ZrAg3S4 [P-43m] by PET-OMat-S (machine-learned potential) -> G_H 16.28 GPa, isotropic Young's modulus in the Voigt–Reuss–Hill (VRH) scheme 38.45 GPa, C11 47.05 GPa, C12 6.58 GPa, C44 14.07 GPa, Poisson's ratio (Hill) 0.181